Simulation summary

| compound | symmetry | case | method | remark | mean distance to the nearest neighbour [Å] | distance between the film's outermost nuclei [Å] | shortest distance between two atoms [Å] |
|---|---|---|---|---|---|---|---|
| BaOsCoO6 | P312, trigonal | (11-20) slab, 10.2-Å-thick slab | r²SCAN | - | 1.910 | 9.946 | 1.674 |
| TaNb7 | I4/mmm, tetragonal | (100) slab, 9.2-Å-thick slab | r²SCAN | - | 2.753 | 6.832 | 2.728 |
| MnCo5 | P4/mmm, tetragonal | (101) slab, 9.5-Å-thick slab | GGA-PBEsol | doubtful | 2.364 | 8.544 | 2.284 |
| CaScAuTe3 | P21/m, monoclinic | (100) slab, 7.8-Å-thick slab | GGA-PBEsol | - | 2.771 | 7.527 | 2.701 |
| lithium zinc orthogermanate (Li2ZnGeO4) | Pmn21, orthorhombic | (110) slab, 8.2-Å-thick slab | HSE | - | 1.805 | 7.274 | 1.705 |
| La2IrAg | R-3m | (11-20) surface, 12.6 Å film | r²SCAN | - | 2.897 | 11.02 | 2.754 |
| TaVW4 | P4/mmm, tetragonal | (110) slab, 4.4-Å-thick slab | r²SCAN | - | 2.562 | 2.203 | 2.517 |
| NaLiBe2P2 | P-3m1 | (11-20) surface, 7.3 Å film | GGA-PBEsol | - | 2.299 | 5.661 | 2.076 |